DFT (LDA) predicts that double perovskite Ba$_{2}$ZnWO$_{6}$ has a calculated smallest direct gap of 3.077 eV. DFT-r2SCAN gives Sc$_{2}$AuGa$_{3}$ (P3m1, No. 156) a lattice constant a of 4.326 Å, a lattice constant c of 6.777 Å, a density of 7.500 g/cm³, a mean distance to the nearest neighbour of 2.662 Å, a shortest distance from Ga to its first shell of neighbours of 2.564 Å and a longest distance from Ga to its first shell of neighbours of 3.244 Å.